DFT results

Crystal & System & Theory & Remark & Result \\
\hline
a-Ga-Zn-O (Ga:Zn = 1:1) containing an O_i defect & at a site where it rests at charge 0 as a peroxide ion, with O bonded to Zn at 1.99 Å, Ga at 2.01 Å, and O bonded to Ga at 1.89 Å, Fermi level at the conduction band minimum, against ½O2 & HISS & a learned potential made the glass; not checked against measurements, and a related check on crystals missed; a single hole may be bound too weakly; one site in one model; includes a lasting rearrangement of the glass & formation energy in charge state -1 -0.42 eV \\
RhCl2 adsorbed on Rh(111) & - & optB88-vdW//rev-vdW-DF2 & the same calculation in rev-vdW-DF2 missed its lab check & ΔE_f (vs. Rh(s), HCl(g), H2(g)) -1.37 eV \\
CH3CH2CHC on Si-terminated C54-TiSi2(111) & - & optB88-vdW//rev-vdW-DF2 & the same calculation in rev-vdW-DF2 missed its lab check & reaction energy of formation from gaseous CH4 and gaseous H2 3.26 eV \\
Al(CH3)F/Mo(111) adsorption system & - & optB88-vdW//rev-vdW-DF2 & the same calculation in rev-vdW-DF2 missed its lab check; some starts fell apart, so it may be short-lived & E_form using solid Al and CH4, HF and H2 gases as references -3.12 eV \\